DFT results

[r2SCAN+rVV10] P-3m1 Ba5Nb4O15(0001) with a Fm-3m Al(111) overlayer (remark: this method failed a lab check: work of separation): work per unit area to separate the interface into two free surfaces = 0.895 J m⁻²